{"compound": "Al₃ZnAg₄Ca₂", "space_group": "P-4m2", "system": "Li_Ag center (site 3 of 3), 1 out of 16", "method": "r2SCAN", "remark": "doubtful: the cells may differ in a second way, such as a distortion that only some of them made, so their differences needn't come from the stated change", "electronic DOS in a window of about ±0.4 eV centered on the Fermi energy [states/eV per atom]": 0.467}
{"compound": "LaRhSn", "space_group": "P31m", "method": "PBEsol", "electronic DOS in a window of about ±0.4 eV centered on the Fermi energy [states/eV per atom]": 0.616}
{"compound": "Zn₃PrP₃", "space_group": "P6₃/mmc", "method": "HSE06", "remark": "doubtful: the cells may be in different spin or electronic states, so their differences needn't come from the stated change", "electronic DOS in a window of about ±0.4 eV centered on the Fermi energy [states/eV per atom]": 0.347, "electron spin polarization in an energy window around E_F [%]": 85.58, "maximum local spin moment [μB]": 2.056}
{"compound": "MgRh2In", "space_group": "P4/mmm", "method": "PBEsol", "electronic DOS in a window of about ±0.4 eV centered on the Fermi energy [states/eV per atom]": 0.366}
{"compound": "NbSc₃O", "space_group": "Pm-3m", "system": "neutral Vac_O center, 40 atoms per supercell", "method": "HSE06", "electronic DOS in a window of about ±0.4 eV centered on the Fermi energy [states/eV per atom]": 0.801}
{"compound": "BaNi2P4", "space_group": "I4/mmm", "method": "SOGGA", "electronic DOS in a window of about ±0.4 eV centered on the Fermi energy [states/eV per atom]": 0.376}
{"compound": "MoPd4", "space_group": "I4/m", "system": "neutral Pd-on-Mo antisite, 30-atom cell", "method": "HSE12s", "electronic DOS in a window of about ±0.4 eV centered on the Fermi energy [states/eV per atom]": 0.617}
{"compound": "HfRhAs", "space_group": "Pnma", "system": "Ga substituting for As, 1 in 8", "method": "optB88-vdW", "electronic DOS in a window of about ±0.4 eV centered on the Fermi energy [states/eV per atom]": 0.427}
{"compound": "rock-salt scandium monosulfide", "space_group": "Fm-3m", "method": "optB88-vdW", "electronic DOS in a window of about ±0.4 eV centered on the Fermi energy [states/eV per atom]": 0.577}
{"compound": "MoTaN", "space_group": "P4/nmm", "system": "Li_Mo center, 1 out of 8", "method": "HSE06", "electronic DOS in a window of about ±0.4 eV centered on the Fermi energy [states/eV per atom]": 0.258}
{"compound": "Cu2Sb-type manganese aluminum germanide", "space_group": "P4/nmm", "system": "Sb_Ge center, 1 out of 8", "method": "r2SCAN", "electronic DOS in a window of about ±0.4 eV centered on the Fermi energy [states/eV per atom]": 0.353, "electron spin polarization in an energy window around E_F [%]": 21.03, "M_tot per cell [μB]": 20.23, "maximum local spin moment [μB]": 2.978}
{"compound": "Lu₄NO₃", "space_group": "Pm-3m", "method": "r2SCAN", "electronic DOS in a window of about ±0.4 eV centered on the Fermi energy [states/eV per atom]": 0.299}
{"compound": "Pd₃Pt₁₂V", "space_group": "P4/mmm", "system": "Au_Pt center (site 3 of 5), 8.33% Au-doped", "method": "LDA", "electronic DOS in a window of about ±0.4 eV centered on the Fermi energy [states/eV per atom]": 1.333}
{"compound": "NiUAs₂", "space_group": "P4/nmm", "system": "neutral Hᵢ center, 32 atoms per supercell", "method": "r2SCAN", "electronic DOS in a window of about ±0.4 eV centered on the Fermi energy [states/eV per atom]": 0.797, "electron spin polarization in an energy window around E_F [%]": -3.54, "M_tot per cell [μB]": 1.181, "maximum local spin moment [μB]": 2.117}
{"compound": "C15 Mo₂Zr", "space_group": "Fd-3m", "system": "neutral Zr_Mo center, 24 atoms per supercell", "method": "HSE06", "electronic DOS in a window of about ±0.4 eV centered on the Fermi energy [states/eV per atom]": 0.453}
{"compound": "ZnNi₁₄Nb", "space_group": "P4/mmm", "system": "Co_Ni center (site 4 of 5), 1 out of 28", "method": "r2SCAN+rVV10", "electronic DOS in a window of about ±0.4 eV centered on the Fermi energy [states/eV per atom]": 0.951, "electron spin polarization in an energy window around E_F [%]": -67.17, "M_tot per cell [μB]": 15.15, "maximum local spin moment [μB]": 1.670}
{"compound": "famatinite (Cu₃SbS₄)", "system": "Ru_Sb center, 1 out of 4", "method": "r2SCAN", "electronic DOS in a window of about ±0.4 eV centered on the Fermi energy [states/eV per atom]": 0.294}
{"compound": "NiAs-type scandium monotelluride", "space_group": "P6₃/mmc", "method": "r2SCAN", "electronic DOS in a window of about ±0.4 eV centered on the Fermi energy [states/eV per atom]": 0.761}
{"compound": "SnMn₄Sb₃", "space_group": "P-6m2", "method": "PBEsol", "electronic DOS in a window of about ±0.4 eV centered on the Fermi energy [states/eV per atom]": 0.774, "electron spin polarization in an energy window around E_F [%]": -31.04, "maximum local spin moment [μB]": 2.942}
{"compound": "TiZr₃SeTe₇", "space_group": "P3m1", "method": "HSE06+D3(BJ)", "electronic DOS in a window of about ±0.4 eV centered on the Fermi energy [states/eV per atom]": 0.246}
{"compound": "Bi2O2Te", "space_group": "I4/mmm", "system": "Cl substituting for Te, 1 in 5", "method": "HSE03", "electronic DOS in a window of about ±0.4 eV centered on the Fermi energy [states/eV per atom]": 0.122}
{"compound": "Cu₃Ni₂Rh₂", "space_group": "C2/m", "method": "BEEF-vdW", "electronic DOS in a window of about ±0.4 eV centered on the Fermi energy [states/eV per atom]": 0.989, "electron spin polarization in an energy window around E_F [%]": -34.71, "maximum local spin moment [μB]": 0.753}
{"compound": "chrome carbide", "space_group": "Cmcm", "system": "Ti_Cr center (site 2 of 2), 1 out of 18", "method": "r2SCAN", "electronic DOS in a window of about ±0.4 eV centered on the Fermi energy [states/eV per atom]": 0.722}
{"compound": "MAX-phase GaV₂C", "method": "HSEsol", "electronic DOS in a window of about ±0.4 eV centered on the Fermi energy [states/eV per atom]": 0.393}